Simulation summary

lithium hafnium oxide Li8HfO6 in R-3 by HSE → computed band gap 7.19 eV
K2BiAsSnS6 in P3, (0001)-plane biaxial strain: +3%, cell clamped out of plane by rSCAN → computed band gap 1.22 eV
Cu2CdWO4 in I4mm, at 16 GPa by GGA-PBEsol → volume 11.3 Å³ per atom
Sn2Si3C2Ge3 in R3m, -2.4% biaxial strain in the (0001) plane by GGA-PBEsol → lattice constant a 3.651 Å, lattice constant c 47.92 Å, density 5.075 g/cm³, mean distance to the nearest neighbour 2.183 Å, shortest distance from Sn to its first shell of neighbours 2.171 Å, longest distance from Sn to its first shell of neighbours 2.231 Å
ZrSnN2Cl2, nanosheet, -1% equibiaxial in-plane strain by GGA-PBEsol → computed smallest direct gap 1.622 eV
SiCO4 in C2, at p = 7.5 GPa by GGA-PBEsol (remark: doubtful) → mean electron mass 4.21 electron masses
platinum cadmium tin antimonide Pt3Cd3SnSb in Pm, -2% (100) biaxial strain by GGA-PBE (remark: doubtful) → density of states within about 0.2 eV of the Fermi level 0.280 states/eV per atom
CSi11 in P3m1 by SevenNet-l3i5 (machine-learned potential) → volume 18.8 Å³ per atom
HfGeSi2O8 in I-4m2, -1.6% biaxial strain in the (001) plane by GGA-PBE → volume 10.2 Å³ per atom
Au-Ag-Sn compound Au3Ag2Sn in C2/m by GGA-PBEsol → density of states within about 0.2 eV of the Fermi level 0.231 states/eV per atom
NaGa2 in I4/mmm by GGA-PBEsol → volume 19.5 Å³ per atom
Pb2Si2S4TeSe3, sheet by GGA-PBE (remark: doubtful) → electron affinity 4.36 eV
cobalt iron nitride CoFeN2 in P-4m2 by PET-OMat-S (machine-learned potential) (remark: without LO-TO splitting) → top optical phonon 611 cm⁻¹
Fe in I4/mmm, sheared by +2.25% between the [100] and [001] axes by GGA-PBEsol → net moment 0.00 μB per atom [measured: Fe (bct, I4/mmm): saturation moment per atom = 2.2 μB (40 K, 0.8 nm film on MgO(001), Au capped, polarised neutron reflection)]
ordered AlP0.5As0.5 in R3m, +0.5% (0001) biaxial strain by GW (G0W0 from PBE) → computed band gap 2.09 eV
titanium chromium nitride Ti4CrN5 in R-3m, at p = 3 GPa by WC → net moment 0.20 μB per atom
Al6N5P in Cm, on the lattice of Ga6N5P by r²SCAN+D3(BJ) → computed band gap 0.82 eV
HfZr3 in P63/mmc, -1.6% biaxial strain in the (0001) plane by GGA-PBEsol → lattice constant a 6.252 Å, lattice constant c 5.157 Å, density 8.602 g/cm³, mean distance to the nearest neighbour 3.118 Å, shortest distance from Zr to its first shell of neighbours 3.116 Å, longest distance from Zr to its first shell of neighbours 3.151 Å
Mn-Co-Ni compound Mn2CoNi5 in Pmmm by SCAN → density of states within about 0.2 eV of the Fermi level 0.472 states/eV per atom, spin polarisation near the Fermi level -25.00 %, largest spin moment on one atom 3.536 μB
yttrium bismuth oxide Y2BiO2 in I4/mmm by GGA-PBE (remark: doubtful) → density of states within about 0.2 eV of the Fermi level 0.122 states/eV per atom
tantalum vanadium selenide TaVSe5 in Pm by GGA-PBE → mean distance from the V site to its 6 nearest neighbours 2.592 Å
pyrite PdSe2, -0.8% uniaxial deformation along [110] by GGA-PBE → density of states within about 0.4 eV of the Fermi level 0.581 states/eV per atom
ordered GeS0.25Se0.25Te0.5 in Pm, at p = 3 GPa by rev-vdW-DF2 → volume 23.3 Å³ per atom
hafnium platinum silicide HfPtSi in F-43m by GGA-PBEsol → bulk modulus 177 GPa